Simulation summary

DFT-r2SCAN gives Zr2IrSi2 (No. 127) a cell volume per atom of 16.6 Å³/atom.
r2SCAN+rVV10 gives defect stannite zinc indium selenide an electron effective mass for density of states calculations of 0.15 m0, an effective density of states in the conduction band at 300 K of 1.4e+18 per cm³, a ΔE to next CB of 1.78 eV, a m_h of 0.67 m0, a hole DOS effective mass of 1.4 m0 and a N_v at 300 K of 4.3e+19 per cm³.
DFT-r2SCAN gives IrP3O9 (No. 9) a pressure coefficient of the band gap dE_g/dP of 66.9 meV/GPa, a calculated hydrostatic deformation potential of the gap (dE_g/dlnV) of -4.64 eV, a calculated logarithmic volume derivative of the minimum direct bandgap of -3.06 eV and a bulk modulus B of 69.4 GPa.
DFT-r2SCAN predicts that TlBa2RuO6 (No. 12) has a net magnetization of 0.00 μ_B/atom.